Calculated properties

At the DFT-r2SCAN level, Cr10W (space group C2/m) ((010) biaxial strain, ε = -0.5%) shows a longest W–X distance (X = first-shell neighbor) of 2.900 Å and a strain along the (010) plane normal of 0.280 %.

At the DFT-PBEsol level, tetragonal dichromium boride (+2% uniaxial deformation along [001]) shows a theoretical energy gap of 0.00 eV. Measurements on unstrained Cr2B (tetragonal, I4/mcm) find a band gap of 0 eV (metallic, no gap).

At the DFT (LDA) level, Fe3Si4 (space group C2/m) (ferromagnetic (010) sheets with alternating magnetization) shows a magnetic moment of 0.00 μ_B/atom.

At the GAM level, PtCoMnV (space group Pmmm) (remark: doubtful) shows an electronic density of states near the Fermi level (within about 0.2 eV) of 0.827 states/eV per atom, a Fermi velocity averaged over the Fermi surface of 2.890 10⁵ m/s, a spin polarization near EF of -81.37 %, a maximum atom-resolved spin moment of 3.014 μB, a spin-orbit-induced magnetic anisotropy energy (positive for an easy axis) of -0.359 meV/atom and an E_MCA/V (easy axis positive) of -4.740 MJ/m³.

At the DFT (LDA) level, MnMg2Cl6 (space group C2/m) (in the ferromagnetic phase) (remark: doubtful) shows a conduction-band effective mass of 2.46 m₀.

According to SCAN, CoLu (space group Pm-3m) has a magnetic moment of 0.29 μ_B/atom.

At the AM05 level, SnBa2OS3 (space group Immm) shows a cell volume per atom of 24.2 Å3/atom.

At the DFT-r2SCAN level, Hg5ZnS2Te4 (space group Cm) shows a cell volume per atom of 31.0 Å3/atom.